Calculated properties

Calculations on cyclo[C(CC)CHCHC(CH2)CHCH] adsorbed on Ru(0001) with rev-vdW-DF2 yield a net Bader charge of the adsorbate of -1.20 e, an adsorbate-induced work function change, one adsorbate per 1.02 nm² of -0.94 eV and a highest harmonic vibrational frequency of the adsorbate of 3065 cm⁻¹.

With rev-vdW-DF2, we obtain for MoO2 adsorbed on Mo(110) already carrying 16.9 Si adatoms per square nanometre (1.12 nm² of surface per periodic cell) a net Bader charge of the adsorbate of -0.83 e, an adsorption-induced work function shift Δφ of 0.42 eV and a highest harmonic vibrational frequency of the adsorbate of 948 cm⁻¹.

Calculations on Co(cyclo[C(CHCH3)CHCHCHCH])(EtCp) adsorbed on Si-terminated CoSi2(111) precovered with 16.1 Si per nm² (1.49 nm² of surface per periodic cell) with rev-vdW-DF2 yield a net Bader charge of the adsorbate of -0.83 e, an adsorption-induced work function shift Δφ of -1.03 eV and a highest harmonic vibrational frequency of the adsorbate of 3150 cm⁻¹.

With rev-vdW-DF2, we obtain for adsorbed AlHF on Ir(111) (remark: a bond is so stretched that an adsorbate may be little more than its pieces) a net Bader charge of the adsorbate of 1.19 e, an adsorbate-induced work function change, one adsorbate per 1.03 nm² of 0.26 eV and a highest harmonic vibrational frequency of the adsorbate of 2028 cm⁻¹.

Calculations on HNMe2 adsorbed on 4H-SiC(0001), with one H on each top Si atom (coverage 1.02 per nm², intact) with r2SCAN+rVV10 yield a net Bader charge of the adsorbate of 0.00 e and a change in vacuum level on adsorption of -0.39 eV.

Calculations on adsorbed CH3C(N)NH2 on Co(0001) with rev-vdW-DF2 yield a net Bader charge of the adsorbate of -0.36 e, an adsorbate-induced work function change, one adsorbate per 0.85 nm² of -1.58 eV and a highest harmonic vibrational frequency of the adsorbate of 3564 cm⁻¹.

With rev-vdW-DF2, we obtain for SiOCH(CH3)2/C49-TiSi2(021) (Si-terminated, a < c < b) a net Bader charge of the adsorbate of -0.11 e, an adsorbate-induced work function change, one adsorbate per 1.36 nm² of -0.42 eV and a highest harmonic vibrational frequency of the adsorbate of 3022 cm⁻¹.

Calculations on adsorbed COH on W(110) with rev-vdW-DF2 yield a net Bader charge of the adsorbate of -0.89 e, an adsorbate-induced work function change, one adsorbate per 1.14 nm² of -0.11 eV and a highest harmonic vibrational frequency of the adsorbate of 3551 cm⁻¹.

With r2SCAN+rVV10, we obtain for HCl/fluorinated rutile-SnO2(110) (F_t 4.7 nm⁻², F_br 4.7 nm⁻²) (coverage 0.78 × 10¹⁴ cm⁻², molecular state) a net Bader charge of the adsorbate of 0.03 e and a change in vacuum level on adsorption of 0.05 eV.

Calculations on Ta(N(CH3)2)4 adsorbed on N-terminated ε-TaN(10-11) with rev-vdW-DF2 yield a net Bader charge of the adsorbate of -0.23 e, an adsorbate-induced work function change, one adsorbate per 1.96 nm² of -0.75 eV and a highest harmonic vibrational frequency of the adsorbate of 3092 cm⁻¹.

Calculations on CH3NH on N/Ti-terminated TiN(100) with rev-vdW-DF2 yield a net Bader charge of the adsorbate of -0.51 e, an adsorbate-induced work function change, one adsorbate per 1.07 nm² of 0.02 eV and a highest harmonic vibrational frequency of the adsorbate of 3408 cm⁻¹.

Calculations on Si-terminated TiSi(210) (lattice constants b < c < a) with adsorbed CH3CH2CH2CH with rev-vdW-DF2 yield a net Bader charge of the adsorbate of -1.14 e, an adsorbate-induced work function change, one adsorbate per 0.97 nm² of -0.54 eV and a highest harmonic vibrational frequency of the adsorbate of 3013 cm⁻¹.